Simulation summary

Sr2Au3Zn4Sn [P-4m2]
functional: DFT (r2SCAN)
ε′(633 nm): -12
imaginary part of the dielectric function at 633 nm: 22

Ti2Fe2Zn [Immm]
functional: DFT (r2SCAN)
ε′(633 nm): 4.0
imaginary part of the dielectric function at 633 nm: 22

tetragonal PdO [P42/mmc]
functional: DFT (r2SCAN)
ε′(633 nm): 8.5
imaginary part of the dielectric function at 633 nm: 12

Mg14ZnSb [P-6m2]
functional: DFT (r2SCAN)
ε′(633 nm): -32
imaginary part of the dielectric function at 633 nm: 19

Mg4Ga5Sn [P4/mmm]
functional: DFT (r2SCAN)
ε′(633 nm): -34
imaginary part of the dielectric function at 633 nm: 24

Eu2PtSi3 [P6/mmm]
functional: DFT (r2SCAN)
ε′(633 nm): 6.0
imaginary part of the dielectric function at 633 nm: 11

BaCa4Zn2 [Cmmm]
functional: DFT (r2SCAN)
ε′(633 nm): -8.1
imaginary part of the dielectric function at 633 nm: 6.7

Zr5In2C3 [R-3m]
functional: DFT (r2SCAN)
ε′(633 nm): 4.8
imaginary part of the dielectric function at 633 nm: 18

Ca3Ni4Sn2 [C2/m]
functional: DFT (r2SCAN)
ε′(633 nm): -2.0
imaginary part of the dielectric function at 633 nm: 13

ScZrPtCu [F-43m]
functional: DFT (r2SCAN)
ε′(633 nm): -3.1
imaginary part of the dielectric function at 633 nm: 7.1

Y3MgAgAu2Ga2 [Amm2]
functional: DFT (r2SCAN)
ε′(633 nm): -4.5
imaginary part of the dielectric function at 633 nm: 19

Mn2Fe5Al [I4/mmm]
functional: DFT (r2SCAN)
ε′(633 nm): -6.6
imaginary part of the dielectric function at 633 nm: 33

Sr3Au4In2 [C2/m]
functional: DFT (r2SCAN)
ε′(633 nm): -3.8
imaginary part of the dielectric function at 633 nm: 14

SrAgGa2 [Cmcm]
functional: DFT (r2SCAN)
ε′(633 nm): -6.8
imaginary part of the dielectric function at 633 nm: 18

Zr6C2NSe3 [C2/m]
functional: DFT (r2SCAN)
ε′(633 nm): 2.9
imaginary part of the dielectric function at 633 nm: 8.6

LaNiIn2 [Cmcm]
functional: DFT (r2SCAN)
ε′(633 nm): -0.53
imaginary part of the dielectric function at 633 nm: 20

Mg4Au2Zn [R-3m]
functional: DFT (r2SCAN)
ε′(633 nm): -15
imaginary part of the dielectric function at 633 nm: 21

PdCu9Au2 [P4/mmm]
functional: DFT (r2SCAN)
ε′(633 nm): -12
imaginary part of the dielectric function at 633 nm: 12

Y2NiAl8 [P4/mmm]
functional: DFT (r2SCAN)
ε′(633 nm): 6.2
imaginary part of the dielectric function at 633 nm: 26

PuRh2Si2 [I4/mmm]
functional: DFT (r2SCAN)
ε′(633 nm): -3.3
imaginary part of the dielectric function at 633 nm: 19

AuAl7 [Fm-3m]
functional: DFT (r2SCAN)
ε′(633 nm): -37
imaginary part of the dielectric function at 633 nm: 33

Ca8Mg [I4/mmm]
functional: DFT (r2SCAN)
ε′(633 nm): -9.8
imaginary part of the dielectric function at 633 nm: 4.5

Ti2Mn3Ga [P6_3/mmc]
functional: DFT (r2SCAN)
ε′(633 nm): -0.03
imaginary part of the dielectric function at 633 nm: 26

Sr2MgAg3In4 [P-4m2]
functional: DFT (r2SCAN)
ε′(633 nm): -13
imaginary part of the dielectric function at 633 nm: 8.2

Sc4MgAgIn2 [R-3m]
functional: DFT (r2SCAN)
ε′(633 nm): -1.7
imaginary part of the dielectric function at 633 nm: 18

Ca5Pd4Zn [P4/mmm]
functional: DFT (r2SCAN)
ε′(633 nm): -11
imaginary part of the dielectric function at 633 nm: 6.8

Zr3Zn2In [P4/mmm]
functional: DFT (r2SCAN)
ε′(633 nm): 0.73
imaginary part of the dielectric function at 633 nm: 18

Mn3Sn [Fm-3m]
functional: DFT (r2SCAN)
ε′(633 nm): 2.9
imaginary part of the dielectric function at 633 nm: 13

Mg8RuPt2 [Immm]
functional: DFT (r2SCAN)
ε′(633 nm): -4.0
imaginary part of the dielectric function at 633 nm: 18

MgZr2Al [P4/mmm]
functional: DFT (r2SCAN)
ε′(633 nm): -1.3
imaginary part of the dielectric function at 633 nm: 20

Ti2MoCo [P4/mmm]
functional: DFT (r2SCAN)
ε′(633 nm): 4.1
imaginary part of the dielectric function at 633 nm: 30

RuS [P4/nmm]
functional: r2SCAN+rVV10
ε′(633 nm): 15
imaginary part of the dielectric function at 633 nm: 13